DFT results

We ran r²SCAN+SOC on a fluorine dopant on a boron site (F$_\text{B}$) in VB$_2$ (vanadium diboride) (space group P$\bar{3}$m1, trigonal) (1/36 substitution) and found that its substitution energy is 2.98 eV.